Calculated properties

Formula & Case & Functional & Remark & Result \\
\hline
Na single atom on a free-standing 1H-MoS$_{2}$ monolayer with a single O-for-S substitution in the top S layer & binding site reached from above the sheet & r2SCAN+rVV10 & this method missed its lab check & Δz from the sheet mid-plane (positive upward) 3.13 Å \\
antipolar Pbca-HfO$_{2}$ with 6.25% of the host cations replaced by silicon & ε$_{xx}$ = ε$_{yy}$ = -2% referred to the polar phase's (001) plane, this phase's own lowest-energy orientation, one SQS realization, Hf$_{30}$Si$_{2}$O$_{64}$ & PBEsol & not checked against measurements & pseudocubic short-axis length 4.888 Å; length of the middle pseudocubic axis 5.081 Å; largest of the three pseudocubic cell lengths 5.159 Å \\